First-principles data

In12NbSb3O28 in C2/m by DFT-HSE06 => net magnetization 0.00 μ_B/atom
CdAlSbTe in R3m, No. 160 by r²SCANh => net magnetization 0.00 μ_B/atom
Eu<sub>2</sub>In<sub>3</sub>Al in P3m1, No. 156 by DFT-r2SCAN (remark: the magnetic order is undecided) => net magnetization 2.35 μ_B/atom
Y<sub>2</sub>B<sub>4</sub>C in Immm, No. 71 by DFT-r2SCAN => net magnetization 0.00 μ_B/atom
CoGa2 in Fddd by DFT-r2SCAN => net magnetization 0.00 μ_B/atom
MgRuO<sub>4</sub> in I4<sub>1</sub>md, No. 109 by DFT-r2SCAN (remark: the magnetic order is undecided) => net magnetization 0.33 μ_B/atom
PmTiSbO6 in P312 by DFT-HSE06 (remark: 4f moments left out) => net magnetization 0.00 μ_B/atom
Ag<sub>2</sub>MgSnSe<sub>4</sub> in I-42m, No. 121 by DFT-r2SCAN => net magnetization 0.00 μ_B/atom
Nd<sub>4</sub>CuTe<sub>3</sub> in Cmmm, No. 65 by DFT-r2SCAN (remark: 4f moments left out; the magnetic order is undecided) => net magnetization 0.07 μ_B/atom
Li<sub>2</sub>TiN<sub>2</sub> in P-3m1, No. 164 by DFT-r2SCAN => net magnetization 0.00 μ_B/atom
SrPtCd<sub>2</sub> in Cmcm, No. 63 by r²SCAN+rVV10 => net magnetization 0.00 μ_B/atom
gallium telluride in R3m, No. 160 by HSE06+D3 => net magnetization 0.00 μ_B/atom
Ce<sub>2</sub>Rh<sub>3</sub>Bi<sub>5</sub> in Cmc2<sub>1</sub>, No. 36 by DFT-r2SCAN (remark: the magnetic order is undecided) => net magnetization 0.02 μ_B/atom
Cu4Te3Se in Pmm2 by DFT-r2SCAN => net magnetization 0.00 μ_B/atom
Y36TaW5O72 in P-1 by DFT-r2SCAN (remark: the magnetic order is undecided) => net magnetization 0.01 μ_B/atom
La<sub>2</sub>Mg<sub>5</sub>Ag<sub>3</sub> in Cmc2<sub>1</sub>, No. 36 by r²SCAN+rVV10 => net magnetization 0.00 μ_B/atom